the third transition state in the aqueous cleavage of the Si-N bond of Si(NH2)F2-NHSiH3 (a cluster model of silicon nitride) by water (helped by H3PO4) (3 further explicit waters, etchant at 1 mol/L, associative path; at this point: 2 H transfers) was studied in B3LYP-D4/C-PCM, where its length of the Si–N bond to the leaving group equals 1.830 Å and its magnitude of the imaginary vibrational frequency equals 488 cm^-1.
Within ωB97M-V without VV10//ωB97X-D3(BJ), gaseous [LiI]2 (name: lithium iodide dimer) is found to have a dipole moment μ of 0.01 D.
Within r2SCAN+rVV10, the etch step *In + *OH + HF(g) + NH3(g) → *In-F + H2O(g) + NH3(g) (HF turning OH into H2O, with NH3 as the proton's relay, with its F going to In) on amorphous InGaZnO₄ with a surface OH concentration of 6.9 × 10¹⁴ cm⁻² (1.16 nm² slab cell) (remark: one patch of a glass that a learned potential made; the saddle covers only a later part of the step; the surface is metastable, as it has a lower form) is found to have a transition-state Bader charge of the reacting In atom of 2.01 e, a transition-state Bader charge of the reacting Zn atom of 1.35 e, a transition-state Bader charge of the reacting O atom of -1.28 e, a transition-state Bader charge of the reacting F atom of -0.80 e and a transition-state Bader charge of the reacting N atom of -1.17 e.
Within r2SCAN on r2SCAN+rVV10 geometries, an I atom (in I3Ti; bonded to Ti, and to Al of the surface; one of 3 alike) of reacted TiI4 (split into I3Ti (on Al and O) and I (on Al)) on clean α-Al₂O₃(0001) surface (adsorption density 0.73 nm⁻²) (remark: other products may be lower) is found to have a Bader atomic charge q(I) in the electronic ground state of -0.60 e.
gaseous Si2H5Cl (name: chlorodisilane) was studied in B2GP-PLYP-D3(BJ)//ωB97X-D3(BJ) (remark: not checked against measurements), where its anion vertical detachment energy equals 1.65 eV.
Within B2GP-PLYP-D3(BJ)//ωB97X-D3(BJ), the gas-phase dissociation α-terpinene → C7H9 (SMILES CC1=CC=[C]CC1) + iPr (parent molecule: 1-isopropyl-4-methyl-1,3-cyclohexadiene) (remark: not checked against measurements) is found to have a bond dissociation energy at 0 K of 4.25 eV.
Ir(cyclo[CCHCHCHCH])(cod) adsorbed on Ir(111) (cod: 1,5-cyclooctadiene) was studied in RPBE//rev-vdW-DF2 (remark: the same calculation in rev-vdW-DF2 missed its lab check), where its reaction energy of formation from solid iridium, gaseous CH₄ and gaseous H₂ equals 15.22 eV.
Within ωB97M-V//ωB97X-D3(BJ), the gas-phase dissociative ionization e⁻ + ZrMeF → ZrF⁺ + CH3 + 2 e⁻ (remark: not checked against measurements; a ground state's spin is unsure) is found to have a thermodynamic threshold energy at 0 K of 9.66 eV.